copper cadmium oxide (CuCdO2) (P21/c), start: HSE06 by spin-polarised G0W0@HSE06 (with r²SCAN+U's spin-orbit coupling added) => HSE06+G0W0 band gap with spin-orbit coupling 2.01 eV, CBM spin splitting (G0W0+SOC, HSE06 starting point) 0.00 eV, energy of the lowest unoccupied d state above the CBM (G0W0 on HSE06, with SOC) 1.66 eV